With r2SCAN+rVV10, we obtain for BaAu2SiSe3S [P1] an electron effective mass of 0.29 m_0. Calculations on triclinic SnRuLa3 [P-1] with r²SCAN yield an occupation n_5s per Sn atom of 1.4, a mean energy of the filled tin 5s states measured from the Fermi level of -7.26 eV, an occupation n_5p per Sn atom of 2.9 and a mean energy of the filled tin 5p states measured from the Fermi level of -1.93 eV.